crystal & space group & case & method & result \\
\hline
LiCa$_{2}$AgCl$_{6}$ & R3 & +2% biaxial strain in the (0001) plane & LDA (VWN) & calculated electronic band gap 3.4 eV \\
Fe$_{3}$CoPtNi & P4mm & - & AM05 & density of states within about 0.2 eV of the Fermi energy 0.992 states/eV per atom; spin polarization near the Fermi level -64.65 %; largest atomic spin magnetic moment 2.742 Bohr magnetons \\
TaAu2 & P6/mmm & - & PBEsol & V/N 17 Å3/atom \\
Sc4Ir2Zn & R-3m & - & r2SCAN & heat of formation -0.8 eV/atom \\